[r2SCAN] tetragonal Y2Rh5Zn2Ga (space group P4/mbm, tetragonal): states at the Fermi level = 0.53 per eV per atom
[r2SCAN] orthorhombic CoPt2S4 (space group Imma, orthorhombic): net magnetic moment = 0.00 μB/atom
[r2SCAN] monoclinic LaBiO2Se (space group P2_1/m, monoclinic): hole mass (along b) = 0.49 m_e, hole mass (at 4° from [10−1]) = 2.8 m_e, hole mass (at 5° from [101]) = 7.7 m_e
[r2SCAN] monoclinic Co5Zn (space group C2/m, monoclinic): volume = 11.2 Å³/atom
[r2SCAN] tetragonal Zr5Ga2Sb (space group I4/mcm, tetragonal): mean Bader basin volume (Zr) = 18.1 Å³, mean Bader basin volume (Ga) = 22.7 Å³, mean Bader basin volume (Sb) = 31.1 Å³
[r2SCAN] LaYNi4 (space group F-43m): interband ε2 (3 eV) = 17, interband ε2 (5 eV) = 7.3
[r2SCAN] cubic VFe2Ru (space group F-43m, cubic): mean Bader basin volume (V) = 9.6 Å³, mean Bader basin volume (Fe) = 11.8 Å³, mean Bader basin volume (Ru) = 17.4 Å³
[r2SCAN] tetragonal LuNi4As2 (space group P4_2/mnm, tetragonal): field gradient Vzz (Lu) = -5.67 ×10²¹ V/m², field gradient's asymmetry (Lu) = 0.19, quadrupole coupling size (Lu) = 479 MHz, highest NQR line (Lu) = 102 MHz, field gradient Vzz (Ni) = -1.38 ×10²¹ V/m², field gradient's asymmetry (Ni) = 0.15
[HSE06] monoclinic Cs3Ca2PaS6 (space group C2/m, monoclinic): calculated least direct gap = 3.48 eV, calculated band gap with spin-orbit coupling = 3.38 eV, calculated least direct gap with spin-orbit coupling = 3.38 eV
[r2SCAN+rVV10] rhombohedral Sr2NI (space group R-3m, rhombohedral): electrons per atom (filled shells, N 2p) = 4.8, band centre from the valence band top (filled shells, N 2p) = -0.34 eV, electrons per atom (filled shells, I 5p) = 5.7, band centre from the valence band top (filled shells, I 5p) = -3.35 eV
[HSE06] monoclinic Na3Np4O12 (space group C2/c, monoclinic): calculated least direct gap = 2.80 eV
[r2SCAN+U] rhombohedral Li2CoSn3O8 (space group R-3m, rhombohedral): energy above hull = 13 meV/atom, density = 5.51 g/cm³, formation energy with spin-orbit coupling = -1.917 eV/atom
[r2SCAN+rVV10] monoclinic C12H16Cl4N2Pd (space group C2/m, monoclinic): mean Bader basin volume (N) = 13.4 Å³, mean Bader basin volume (H) = 5.9 Å³, mean Bader basin volume (Pd) = 18.5 Å³, mean Bader basin volume (C) = 9.8 Å³, mean Bader basin volume (Cl) = 31.0 Å³
[HSE06] Ca5Sn3F (space group I4/mcm): calculated band gap = 0.00 eV
[r2SCAN] hexagonal Yb2Sn (space group P6_3/mmc, hexagonal): resistivity times mean free path along worst axis = 61.1 ×10⁻¹⁶ Ω m²
[r2SCAN + spin-orbit coupling] tetragonal Hf2Ni2AlBi (space group I-42d, tetragonal): valence spin splitting = 0.00 meV, conduction spin splitting = 0.00 meV, conduction spin splitting coefficient α = 0.17 eV Å
[r2SCAN+rVV10] orthorhombic KTl2CuCl5 (space group Ibam, orthorhombic): calculated band gap = 0.18 eV
[r2SCAN] tetragonal HoPt2Si2 (space group P4/nmm, tetragonal): interband ε2 (3 eV) = 10, interband ε2 (5 eV) = 8.8
[r2SCAN+rVV10] monoclinic C13H17BrClNO2 (space group P2_1, monoclinic): hole mass (along a) = 26 m_e
[r2SCAN+rVV10 shifted to the HSE06 gap] triclinic SrAg2SnSe3S (space group P1, triclinic): calculated onset above band gap = 1.20 eV, onset of direct absorption at 10 per μm = 2.61 eV, direct absorption at 589 nm = 1.8 per μm, efficiency of an ideal solar cell 0.5 μm thick by direct absorption = 8.0 %
[r2SCAN+rVV10] RbAuSe2 (space group P4/mbm): bulk over shear modulus = 1.95, longitudinal sound speed = 2.68 km/s, transverse sound speed = 1.48 km/s, mean sound speed = 1.65 km/s, Debye temperature = 160 K, minimum lattice thermal conductivity = 0.33 W/(m K)
[r2SCAN] monoclinic La2AuGe2 (space group C2/m, monoclinic): resistivity times mean free path along worst axis = 88.4 ×10⁻¹⁶ Ω m²
[r2SCAN] triclinic Ni2PdSe4 (space group P-1, triclinic): mean Bader basin volume (Ni) = 11.7 Å³, mean Bader basin volume (Pd) = 16.3 Å³, mean Bader basin volume (Se) = 22.2 Å³
[r2SCAN+rVV10] BiMnSe2I (space group C2/m): largest spin moment within a sphere = 4.41 μB